amorphous WO3 slab with a surface OH density of 4.1 per nm², modeling the native oxide on tungsten, reaction Mo(C6H6)2 → C12H11Mo* + H* (by C-H scission), at a gas pressure of 10 Pa, in a 1.46 nm² simulation cell / transition-state theory on HSE06-D3(BJ)//r²SCAN+rVV10 (remark: r2SCAN+rVV10 missed its lab check on sticking probabilities; a higher saddle may lie on the way; a lower path may exist; a structure isn't fully relaxed; an electron probably moves on adsorption; its electronic state is in doubt; may be too low, as electrons probably enter the slab's coarsely sampled conduction band; one patch of a glass that a learned potential made; the adsorbed molecule is an ion; the path was followed in a higher electronic state; the product can fall back, so it assumes a further step that takes 1 s; with estimated vibrations) / log10 of the site-normalized net reaction rate in s⁻¹ at 150 °C, with competing channels neglected: -11.7 / log10 of the site-normalized net reaction rate in s⁻¹ at 250 °C, with competing channels neglected: -10.0 / log10 of the site-normalized net reaction rate in s⁻¹ at 350 °C, with competing channels neglected: -10.4 / log10 of the site-normalized net reaction rate in s⁻¹ at 450 °C, with competing channels neglected: -10.7
A-lanthanum oxide, V_La–V_O center, charge -2, spin 1/2, on the O site with 4 La at a mean 2.39 Å, about Cs symmetry, nucleus: La with 7 O at 2.36 to 2.75 Å, 5.51 Å from the atom with the most spin / PBEsol on HSE06 geometries / net spin within the atom's Voronoi cell: 0.003 electrons